DFT results

r2SCAN+rVV10 gives the reaction Mo(CO)6 → MoC6O6* (in which the surface's O-H bond parts) on hydroxylated monoclinic HfO2(-111), with 2.3 terminal OH and 2.3 bridging OH per nm² (1.31 nm² cell) (remark: this method missed its lab check on barriers) an activation energy Ea referenced to the adsorbed state of 0.58 eV and a transition-state energy relative to the separated reactants of -0.35 eV.

RPBE//r2SCAN+rVV10 gives ethanol adsorbed on pristine cubic TaN(100), distorted (1.54 nm² supercell) (remark: not checked against measurements; a structure isn't fully relaxed; its electronic state is in doubt; the ideal slab's distortion is peculiar to this cell) a molecular adsorption energy (negative if bound) of -0.30 eV.

transition-state theory on ωB97M-V//r2SCAN+rVV10 gives the reaction MoO2Br* + H2 → (MoO2Br·H2)* (with its H-H bond parted) on hydroxylated monoclinic ZrO2 (-111) surface, 4.5 bridging OH/nm², with the reaction product of O-H* + MoO2Br2 → O-MoO2Br* + HBr (cell footprint 1.33 nm², gas pressure set to 10 Pa) (remark: not checked against measurements; with estimated vibrations) a log k (base 10, k in s⁻¹) for the surface reaction from the adsorbed state at 250 °C of -6.6.

r2SCAN+rVV10 predicts that the reaction C8H10N* + H2 → PhNMe2 + H* at a full inhibitor layer of N,N-dimethylaniline (bound by PhNMe2 → C8H10N* + ½ H2; 2.2 per nm²) on bare (100) face of TiN (1.78 nm² supercell) (remark: this method missed its lab check on layers' densities and losses) has an activation energy Ea referenced to the adsorbed state of 0.68 eV, a transition-state energy relative to the separated reactants of 0.60 eV, an energy change of reaction from isolated reactants to adsorbed products of -0.28 eV, an E(separated products) − E(separated reactants) of 1.27 eV and an E_des of the gaseous product of 1.56 eV.

transition-state theory on r2SCAN+rVV10 gives the reaction Ru(tmm)(CO)3 → Ru(tmm)(CO)2* + CO (Ru(tmm)(CO)3 = tricarbonyl(trimethylenemethane)ruthenium) at a full inhibitor layer of (dimethylamino)trimethylsilane (bound by SiMe3(NMe2) + H* → SiC3H9* + C2H7N; 2.3 per nm²), less one molecule per cell, on rutile SnO2(110) bearing 4.7 on-top (terminal) OH and 4.7 bridging OH per square nanometre (cell footprint 1.29 nm², gas pressure set to 10 Pa) (remark: not checked against measurements; sensitive to the slab's thickness; with estimated vibrations) an Arrhenius activation energy for product desorption into the gas phase at 250 °C of 0.06 eV, a log10 A (s⁻¹) for desorption of the gaseous product at 250 °C of 13.2 and a log10 of the rate coefficient for desorption of the gaseous product in s⁻¹ at 250 °C of 12.6.

transition-state theory on HSE06-D3(BJ)//r2SCAN+rVV10 gives tricarbonyl(trimethylenemethane)ruthenium adsorbed on a full inhibitor layer of aniline (bound by aniline → C6H6N* + H*; 2.7 per nm²), less one molecule per cell, on amorphous Al2O3 with no terminating surface groups (cell footprint 1.11 nm², gas pressure set to 10 Pa) (remark: not checked against measurements; one patch of a glass that a learned potential made; with estimated vibrations) a log10 of the fractional coverage of physisorbed or chemisorbed intact molecules in equilibrium with the gas at 250 °C, not counting reactions of -4.0.

transition-state theory on ωB97M-V//r2SCAN+rVV10 gives tricarbonyl(2,3-dimethylbutadiene)ruthenium adsorbed on Si(100)-(2×1) with one Si–NH2 and one Si–H per dimer and all Si–NH2 sites along the same edge of the row (1.18 nm² supercell) (remark: not checked against measurements) an Arrhenius desorption activation energy of the intact molecule at 250 °C of 0.55 eV, a log10 of the rate coefficient for molecular desorption in s⁻¹ at 150 °C of 11.2 and a log10 of the rate coefficient for molecular desorption in s⁻¹ at 250 °C of 12.5.

transition-state theory on r2SCAN+rVV10 predicts that the reaction MoF6 → MoF5* + F* at a full inhibitor layer of butanal (bound by butanal → C4H7O* + ½ H2; 5.9 per nm²) on bare Mo(110) (1.54 nm² cell, gas at 10 Pa) (remark: not checked against measurements; each molecule is taken to wait as the bound ion; from a constrained structure, not a true saddle; the inhibitors move aside, over an unknown barrier; the top may be a constrained point on the way into the layer; with estimated vibrations) has a log kb (base 10, backward reaction, s⁻¹) at 400 °C of 0.2.

transition-state theory on rev-vdW-DF2//r2SCAN+rVV10 gives the reaction [C4H10O3Si]H* + HfCl4 → [C4H10O3Si]HfCl3* + HCl at a full inhibitor layer of butyltrihydroxysilane (bound by Si(nBu)(OH)3 + NH2* → SiC4H11O3* + NH3; 3.4 per nm²) on a-Si3N4 with 4.3 NH2/nm² and 4.3 NH/nm² (cell footprint 1.16 nm², gas pressure set to 10 Pa) (remark: not checked against measurements; from a constrained structure, not a true saddle; its edge-sharing tetrahedra may be unusually reactive; one patch of a glass that a learned potential made; the slab has a lower form; the top may be a constrained point on the way into the layer; with estimated vibrations) a log k (base 10, k in s⁻¹) for the surface reaction from the adsorbed state at 250 °C of 9.0.

optB88-vdW//r2SCAN+rVV10 gives the reaction SiH2(NEt2)2 → SiH(NEt2)2* + H* (SiH2(NEt2)2 = bis(diethylamino)silane) at a full inhibitor layer of aniline (bound by aniline → C6H6N* + ½ H2; 2.7 per nm²), less one molecule per cell, on clean (110) surface of tungsten (1.48 nm² supercell) (remark: not checked against measurements; an unconfirmed saddle) a transition-state energy relative to the separated reactants of -2.03 eV and a transition-state energy difference between the inhibited and uninhibited surfaces (inhibited − uninhibited, each at its best site) of 1.26 eV.

transition-state theory on rev-vdW-DF2//r2SCAN+rVV10 gives the reaction Ru(EtCp)2 → C14H17Ru* + H* (by C-H scission; Ru(EtCp)2 = bis(ethylcyclopentadienyl)ruthenium) at a full inhibitor layer of butylsilane (bound by SiH3(nBu) → SiC4H11* + ½ H2; 6.1 per nm²) on clean (111) surface of copper (cell footprint 1.48 nm², gas pressure set to 10 Pa) (remark: not checked against measurements; a surface atom is drawn up, over an unknown barrier; from a constrained structure, not a true saddle; the final products' energy is unknown; with estimated vibrations) a log10 of the net rate per site in s⁻¹ at 150 °C, for this reaction in the absence of competing ones of -51.9, a log10 of the net rate per site in s⁻¹ at 250 °C, for this reaction in the absence of competing ones of -42.1 and a log10 of the net rate per site in s⁻¹ at 350 °C, for this reaction in the absence of competing ones of -35.4.

transition-state theory on r2SCAN+rVV10 gives the reaction Hf(NMe2)4 → Hf(NMe2)3* + NMe2* (Hf(NMe2)4 = tetrakis(dimethylamido)hafnium) at a full inhibitor layer of octylphosphonic acid (bound by OctPO3H2 → PC8H18O3* + ½ H2; 5.7 per nm²) on clean (0001) surface of ruthenium (cell footprint 1.57 nm², gas pressure set to 10 Pa) (remark: not checked against measurements; a structure isn't fully relaxed; a surface atom is drawn up, over an unknown barrier; from a constrained structure, not a true saddle; with estimated vibrations) an Arrhenius activation energy of the reaction from the adsorbed state at 250 °C of 7.20 eV, a log10(ν / s⁻¹) of the reaction out of the adsorbed state at 250 °C of 8.6, a log k (base 10, k in s⁻¹) for the surface reaction from the adsorbed state at 250 °C of -60.8 and a log10 of the probability of reaction per gas-surface collision at 250 °C of -75.5.

transition-state theory on rev-vdW-DF2//r2SCAN+rVV10 gives tetrakis(dimethylamido)hafnium adsorbed on a full inhibitor layer of bis(dimethylamino)dimethylsilane (bound by SiMe2(NMe2)2 + H* → SiC4H12N* + C2H7N; 2.0 per nm²) on amorphous MoO3 with 4.1 OH per nm² (a model of molybdenum's native oxide) (1.46 nm² cell, gas at 10 Pa) (remark: not checked against measurements; one patch of a glass that a learned potential made; with estimated vibrations) a log10 of the fractional coverage of physisorbed or chemisorbed intact molecules in equilibrium with the gas at 250 °C, not counting reactions of -8.7.

transition-state theory on HSE06-D3(BJ)//r2SCAN+rVV10 predicts that H2 adsorbed on Cu2O(100) with 5.6 bridging OH per nm² (a model of copper's native oxide), carrying the product of O-H* + Ru(EtCp)(NC4H4) → O-Ru(EtCp)* + pyrrole (cell footprint 1.43 nm², gas pressure set to 10 Pa) (remark: not checked against measurements; the precursor's own reaction is doubtful) has a log10 of the fractional coverage of physisorbed or chemisorbed intact molecules in equilibrium with the gas at 250 °C, not counting reactions of -7.5.

transition-state theory on optB88-vdW//r2SCAN+rVV10 gives the reaction Ru(tmm)(CO)3 → C7H5O3Ru* + H* (by C-H scission, and then H2O leaves to the gas; Ru(tmm)(CO)3 = tricarbonyl(trimethylenemethane)ruthenium) at a full inhibitor layer of butylphosphonic acid (bound by BuPO3H2 → PC4H10O3* + H*; 2.8 per nm²), less one molecule per cell, on native cobalt oxide, modelled as wurtzite CoO(0001) with 5.7 bridging OH/nm² (cell footprint 1.40 nm², gas pressure set to 10 Pa) (remark: not checked against measurements; from a constrained structure, not a true saddle; the highest top is that of the by-product's leaving; the true top may be higher; this method nearly closes the oxide's gap; with estimated vibrations) a log10 of the net rate per site in s⁻¹ at 150 °C, for this reaction in the absence of competing ones of -10.5, a log10 of the net rate per site in s⁻¹ at 250 °C, for this reaction in the absence of competing ones of -8.6 and a log10 of the net rate per site in s⁻¹ at 350 °C, for this reaction in the absence of competing ones of -7.3.

HSE06-D3(BJ)//r2SCAN+rVV10 predicts that the reaction O-[C3H9Si]* + Co(iPr-amd)2 → O-Co(iPr-amd)* + [C3H9Si]iPr-amd (Co(iPr-amd)2 = bis(N,N'-diisopropylacetamidinato)cobalt) at a full inhibitor layer of (dimethylamino)trimethylsilane (bound by SiMe3(NMe2) + H* → SiC3H9* + C2H7N; 2.8 per nm²) on amorphous SiO2 with 4.1×10¹⁴ OH/cm² (1.45 nm² supercell) (remark: not checked against measurements; one patch of a glass that a learned potential made; the slab has a lower form) has an energy change of reaction from isolated reactants to adsorbed products of 1.72 eV.

optB88-vdW//r2SCAN+rVV10 gives the reaction O-H* + Hf(NMe2)4 → O-Hf(NMe2)3* + HNMe2 (Hf(NMe2)4 = tetrakis(dimethylamido)hafnium) at a full inhibitor layer of butylphosphonic acid (bound by BuPO3H2 + OH* → PC4H10O3* + H2O; 1.4 per nm²), less one molecule per cell, on a-WO3 surface (4.1 OH nm⁻²) representing the native oxide of tungsten (1.46 nm² supercell) (remark: not checked against measurements; from a constrained structure, not a true saddle; may be too low, as electrons probably enter the slab's coarsely sampled conduction band; one patch of a glass that a learned potential made; the true top may be higher) a transition-state energy relative to the separated reactants of -1.09 eV and a transition-state energy difference between the inhibited and uninhibited surfaces (inhibited − uninhibited, each at its best site) of 0.37 eV.

HSE06-D3(BJ)//r2SCAN+rVV10 predicts that the reaction Si-H* + MoF6 → Si-F* + MoHF5 on Si0.5Ge0.5(100)-(2×1), with one H on each dimer atom (1.22 nm² cell) (remark: not checked against measurements; one random arrangement of the alloy) has an energy change of reaction from isolated reactants to adsorbed products of -0.37 eV, an E(separated products) − E(separated reactants) of 0.08 eV and an E_des of the gaseous product of 0.46 eV.

r2SCAN+rVV10 predicts that the reaction Ge-H* + Ru(EtCp)2 → Ge-Ru(EtCp)* + EtCpH (Ru(EtCp)2 = bis(ethylcyclopentadienyl)ruthenium) on 2×1-reconstructed Ge(100) with both atoms of each dimer terminated by one H apiece (1.28 nm² supercell) has a length of the new Ru-Ge bond in the product of 2.30 Å.

transition-state theory on rev-vdW-DF2//r2SCAN+rVV10 predicts that trichloro(cyclopentadienyl)hafnium adsorbed on clean (0001) surface of cobalt (0.84 nm² supercell) (remark: this method missed its lab check on desorption) has an Arrhenius desorption activation energy of the intact molecule at 250 °C of 1.64 eV, a log10 of the rate coefficient for molecular desorption in s⁻¹ at 150 °C of -1.3, a log10 of the rate coefficient for molecular desorption in s⁻¹ at 250 °C of 2.5, a log10 of the rate coefficient for molecular desorption in s⁻¹ at 350 °C of 5.0 and a log10 of the rate coefficient for molecular desorption in s⁻¹ at 450 °C of 6.8.

RPBE//r2SCAN+rVV10 gives the reaction O-H* + HfCpCl3 → O-HfCl3* + CpH (HfCpCl3 = trichloro(cyclopentadienyl)hafnium) on disordered RuO2 on Ru(0001) with an OH density of 3.8 nm⁻² (ruthenium native-oxide model) (1.57 nm² supercell) (remark: r2SCAN+rVV10 missed its lab check on barriers; a structure isn't fully relaxed; its electronic state is in doubt; one patch of a glass that a learned potential made) a transition-state energy relative to the separated reactants of 1.45 eV.

optB88-vdW//r2SCAN+rVV10 gives the reaction Ru(chd)(CO)2* + H2 → Ru(chd)(CO)(H2)* + CO (with further changes of bonds) on AlN(0001), with NH2 on three in four of the top Al atoms and NH3 on the rest, carrying the product of Ru(chd)(CO)3 → Ru(chd)(CO)2* + CO (1.00 nm² cell) (remark: not checked against measurements; the polar slab has an unscreened field; the reference surface relaxed to a lower form; the surface rearranged as it relaxed) an energy change of reaction from isolated reactants to adsorbed products of 1.37 eV, an E(separated products) − E(separated reactants) of 1.63 eV and an E_des of the gaseous product of 0.26 eV.